Simulation summary

Calculations on NbLiO3 [R3c, No. 161] (LiNbO3 structure, sheared on the (0001) plane in the [1-100] direction, all other stresses zero) with RPBE yield a true shear stress at a shear strain of 1.4% of 0.37 GPa, a true shear stress at a shear strain of 3.5% of 0.95 GPa, a true shear stress at a shear strain of 7% of 1.88 GPa, a true shear stress at a shear strain of 8.8% of 2.19 GPa, a true shear stress at a shear strain of 10.5% of 2.30 GPa and a true shear stress at a shear strain of 11.4% of 2.27 GPa.
Calculations on InP [F-43m] (in shear on (110) along [001], other stresses relaxed) with RPBE yield a true shear stress at a shear strain of 21% of 8.01 GPa, a true shear stress at a shear strain of 24.5% of 9.01 GPa, a true shear stress at a shear strain of 28% of 9.76 GPa, a true shear stress at a shear strain of 28.9% of 9.81 GPa and a true shear stress at a shear strain of 29.3% of 9.75 GPa.